DFT results

Q: What does DFT-r2SCAN give for a Ga atom (with a share of the trapped electrons; neighbours O at 1.86, 1.87 and 1.90 Å; nearest metal In at 2.66 Å; 3.66 Å from the defect) at an O vacancy holding one H (charge -1; as H on metal; the missing O was bonded to 2 In and 1 Ga; nearest metals Ga at 1.7 Å, In at 2.1 Å, Zn at 2.7 Å, In at 3.4 Å and Zn at 3.5 Å) in amorphous In-Ga-Zn oxide (In:Ga:Zn = 4:2:3) (remark: a learned potential made the glass; it may ionize in a larger cell; metals trap two of the electrons, and in HSE06 such forms are almost never as stable as charge +1; includes a lasting rearrangement of the glass)?
A: The s-electron gain inside the atomic sphere vs. the same atom with no defect is 0.05.

Task: estimate the PBE0-D3(BJ) result for gaseous GaMe2(OH).
Answer: dipole moment of the molecule, μ 1.89 D, E(HOMO) -7.75 eV, theoretical HOMO–LUMO gap 7.25 eV, E_ZPVE 223.3 kJ/mol, standard molar entropy at 298 K 359 J/(mol K) and strongest infrared absorption peak, harmonic wavenumber 668 cm⁻¹

Q: What does B3LYP-D4/C-PCM give for the second transition state in the aqueous cleavage of the Ga-O bond of Ga(OH)2(H2O)-OSn(OH)3 (a cluster model of an oxide of In, Ga, Zn or Sn, such as IGZO or ITO) by HF2⁻ (3 further explicit waters, etchant at 1 mol/L, a path on which the metal first binds the new group; at this point: Ga-O breaks)?
A: The internuclear distance of the scissile Ga–O bond to the leaving group is 2.737 Å and the imaginary frequency (absolute value) is 52 cm⁻¹.

Task: estimate the transition-state theory on r2SCAN+rVV10 with PBEsol's prefactor result for an isolated Cu adatom on 1 ML pseudomorphic Ni/Cu(100) (remark: not checked against measurements; the added element's arrangement is assumed; the prefactor is assumed, and may be tenfold off).
Answer: adatom-surface atom exchange rate per path at 25 °C 0.53 s⁻¹, adatom-surface atom exchange rate per path at 100 °C 210 s⁻¹, adatom-surface atom exchange rate per path at 250 °C 180000 s⁻¹ and adatom-surface atom exchange rate per path at 400 °C 7.9e+06 s⁻¹

Q: What does DFT-PBEsol give for wurtzite-type GaN (biaxially strained (0%) (0001) film, monodomain state) (remark: not checked against measurements)?
A: The piezoelectric tensor component e33 is 0.75 C/m², the piezoelectric tensor component e31 is -0.43 C/m², the piezoelectric tensor component e15 is -0.29 C/m² and the clamped-film piezoelectric coefficient e31,f is -0.61 C/m².

Task: estimate the r2SCAN-D4//ωB97X-D3(BJ) result for the gas-phase dissociative ionization e⁻ + TaMe → Ta⁺ + CH3 + 2 e⁻ (remark: not checked against measurements; an atom's spin-orbit lowering may be too small).
Answer: thermochemical threshold E_th(0 K) 9.74 eV

Task: estimate the ωB97M-V//ωB97X-D3(BJ) result for gaseous BH3(py) (name: trihydrido(pyridine)boron).
Answer: contribution of hydrogen 1s atomic orbitals to the molecular orbital that loses an electron on vertical ionization 44 %, contribution of boron 2p atomic orbitals to the molecular orbital that loses an electron on vertical ionization 30 %, contribution of carbon 2p atomic orbitals to the molecular orbital that loses an electron on vertical ionization 16 %, contribution of nitrogen 2p atomic orbitals to the molecular orbital that loses an electron on vertical ionization 7 % and r_rms of the orbital vacated on vertical ionisation 1.9 Å

Task: estimate the PBE0-D3(BJ)//ωB97X-D3(BJ) result for the gas-phase dissociative electron attachment e⁻ + GaCl2(NMe2) → GaCl(NMe2)⁻ + Cl (remark: not checked against measurements).
Answer: thermochemical threshold E_th(0 K) 2.02 eV

Task: estimate the HSE06 ΔSCF on r2SCAN geometries result for a random atom in a-In–Ga–Zn–O with cation ratio In:Ga:Zn = 1:2:1 (defects: none) (remark: not checked against measurements; a learned potential made the glass).
Answer: average O 1s chemical shift for oxygen bonded to 1 In, 2 Ga and 1 Zn (3 sites, relative to the mean oxygen binding energy in the defect-free film) 0.57 eV, average O 1s chemical shift for oxygen bonded to 1 In, 1 Ga and 1 Zn (3 sites, relative to the mean oxygen binding energy in the defect-free film) -0.20 eV, mean Zn 2p binding energy of 8 sites minus that of all Zn atoms in the defect-free film -0.06 eV, minimum ΔE_B(Zn 2p) over 8 sites, referenced to the mean for Zn in the defect-free film -0.43 eV, Zn 2p core-level binding energy shift relative to the Zn average in the defect-free film (maximum over 8 sites) 0.21 eV and Zn 2p ΔBE spread (1σ over 8 sites) 0.22 eV

Task: estimate the HSE06 on r2SCAN geometries result for an O atom (neighbours Ga at 1.87 Å (which has 4 O), Ga at 1.89 Å (4 O), Zn at 1.90 Å (4 O); 2.84 Å from the defect) at an O vacancy holding one H (charge +1; as H on metal; the missing O was bonded to 3 Ga; nearest metals Ga at 1.7 Å, Ga at 2.0 Å, Ga at 2.7 Å, Zn at 3.2 Å and Zn at 3.2 Å) in amorphous Ga-Zn oxide (Ga:Zn = 1:1) (remark: such values missed their lab check; a learned potential made the glass).
Answer: oxygen-17 quadrupolar coupling C_Q 5.92 MHz and quadrupole asymmetry parameter η 0.24

Task: estimate the HSE06 on r2SCAN+rVV10 geometries result for the antipolar Pbca phase of Hf0.5Zr0.5O2 with 6.25% Ti substitution on the cation sublattice (no applied stress, one SQS realization with cell contents Hf15Zr15Ti2O64) (remark: not checked against measurements).
Answer: highest occupied state relative to that of the ferroelectric Pca2_1 phase (anion alignment) -0.11 eV and CBM relative to the polar Pca21 phase's CBM, anion-aligned -0.12 eV

Q: What does ωB97M-V/SMD//B3LYP-D4 with 12 explicit outer waters give for aqueous [Ni(C6H15NO3)(H2O)2]²⁺ (octahedral, triplet, ligand bound by 3 alcohol OH and 1 amine N, protonated at coordinated alcohol O ×3; ligand, in any protonation state: triethanolamine)?
A: The net IAO charge on the outer-sphere waters is 0.47 e.